First-principles data

We ran r2SCAN on Pd4AuGa (Cmmm) and found that its bulk modulus is 168 GPa.
We ran r2SCAN on trigonal TiNbSnC (P-3m1, no. 164) and found that its mean Bader basin volume (Ti) is 10.0 Å³, its mean Bader basin volume (Nb) is 13.8 Å³, its mean Bader basin volume (Sn) is 25.0 Å³ and its mean Bader basin volume (C) is 12.8 Å³.
When tetragonal Rb2NpO4 (I4/mmm, no. 139) is calculated with r²SCAN shifted to the HSE06 gap, the refractive index at long wavelengths is 1.89, the electronic permittivity is 3.59, the refractive index at 589 nm is 1.94, the birefringence at long wavelengths is 0.001, the birefringence at 589 nm is 0.026 and the Abbe number is 24.
When hexagonal Cs4Na2BiSb (P-6m2, no. 187) is calculated with r²SCAN+rVV10, the distance to the next valence band is 0.00 eV.
We ran r2SCAN on ZnSeO4 (I-4) and found that its distance to the next valence band is 0.09 eV.
We ran r2SCAN on tetragonal Hf2Co (I4/mcm, no. 140) and found that its log moment slope with log volume is 5.37 and its hydrostatic bulk modulus is 130 GPa.
When hexagonal K2Mo3As3 (P-6m2, no. 187) is calculated with r²SCAN+rVV10, the reflectance (450 nm) is 43 %, the reflectance (550 nm) is 45 %, the reflectance (633 nm) is 39 % and the reflectance (650 nm) is 38 %.
When RbInAl2Br8 (R-3) is calculated with r²SCAN+rVV10 shifted to the HSE06 gap, the onset of direct absorption at 1 per μm is 4.51 eV, the theoretical onset above band gap is 0.11 eV, the onset of direct absorption at 10 per μm is 4.85 eV, the direct absorption at 589 nm is 0.00 per μm and the efficiency of an ideal solar cell 0.5 μm thick by direct absorption is 0.0 %.